First-principles data

At the DFT-PBEsol level, neutral Ga on the P site in Ga$_4$N$_2$PSb (Pmm2) (supercell size: 32 atoms) shows a density of states within about 0.4 eV of the Fermi level of 0.171 states/eV per atom. At the r²SCAN+rVV10 level, Ag substituting for Si in Bi4Si3O12 (I-43d) (1 in 6) shows a substitution energy of 11.76 eV.